Q: What does DFT-r2SCAN give for trigonal BiGaSeO₆ [#163] (at a temperature of 300 K)?
A: The median heat-carrier MFP is 17 nm, the v_median of heat-carrying phonons is 2.4 km/s and the median phonon scattering time for heat-carrying modes is 8.4 ps.

Task: estimate the DFT-r2SCAN result for triclinic K₂MgMo₂O₈·2H₂O [#2].
Answer: formation energy per atom -1.99 eV atom⁻¹

Task: estimate the DFT-r2SCAN result for triclinic gadolinium aluminum oxide GdAl₂₂O₃₄ [#2].
Answer: hull distance 62 meV per atom, atomization energy per atom 6.40 eV atom⁻¹ and density ρ 3.53 g cm⁻³

Task: estimate the DFT-r2SCAN result for ThCr2Si2-type BaRh2As2 [I4/mmm].
Answer: energy below which phonons contribute half of the electrical resistivity at 77 K 10 meV

Q: What does DFT-r2SCAN give for tetragonal SrAc₂H₄S₂ [#139] (at a temperature of 600 K)?
A: The cubic anharmonic force as a percentage of the harmonic force at classical thermal displacements is 24, the four-phonon share of heat-carrying phonon scattering in per cent is 10 and the 100 × κC/(κP + κC) is 7.

Q: What does DFT-r2SCAN give for ScSnF7 [P21]?
A: The electron Fröhlich coupling constant is 5.01, the polaron binding energy E_pol (electron) is 304 meV, the electron polaron effective mass is 4.3 m0, the Fröhlich coupling constant α for holes is 17.2 and the average energy of the polar longitudinal-optic modes is 56 meV.

Task: estimate the DFT-r2SCAN result for orthorhombic zinc beryllium selenide ZnBeSe₂ [#31] (remark: without LO-TO splitting).
Answer: highest phonon wavenumber at q = 0 (without LO–TO splitting) 502 cm^-1

Task: estimate the HSE06 with spin–orbit coupling result for electrons in Ba3Sb2O6 [P-1].
Answer: absolute Seebeck coefficient S(T = 600 K) at doping level N = 1e+18 cm⁻³ -703 μV/K, absolute Seebeck coefficient S(T = 600 K) at doping level N = 1e+19 cm⁻³ -504 μV/K, absolute Seebeck coefficient S(T = 600 K) at doping level N = 1e+20 cm⁻³ -306 μV/K and absolute Seebeck coefficient S(T = 600 K) at doping level N = 1e+21 cm⁻³ -108 μV/K

Task: estimate the DFT-r2SCAN result for antifluorite Mg₂Ge [#225] (at a temperature of 600 K).
Answer: frequency at 50% cumulative lattice thermal conductivity 102 cm^-1 and frequency at 90% cumulative lattice thermal conductivity 221 cm^-1

Q: What does r2SCAN+U give for rhombohedral strontium indium chromium oxide Sr₃InCrO₆ [#167] (at a temperature of 600 K)?
A: The cubic anharmonic force as a percentage of the harmonic force at classical thermal displacements is 20, the four-phonon share of heat-carrying phonon scattering in per cent is 8 and the 100 × κC/(κP + κC) is 19.

Q: What does DFT-r2SCAN give for orthorhombic lithium gold sulfide LiAuS [#70]?
A: The ω_max is 375 cm^-1, the highest zone-center longitudinal optical phonon frequency is 375 cm^-1, the DOS-weighted average phonon frequency ωav is 194 cm^-1, the Debye temperature θD from the average phonon frequency is 372 K, the widest gap in the phonon density of states is 16 cm^-1 and the phonon zero-point energy EZP is 36.1 meV per atom.

Q: What does r2SCAN+rVV10 give for orthorhombic barium thulium indium selenide Ba₂TmInSe₅ [#36] (at a temperature of 300 K)?
A: The κ-weighted median phonon group velocity for transport along the most conductive direction is 1.3 km/s and the median relaxation time of heat-carrying phonons along the highest-κ direction is 11 ps.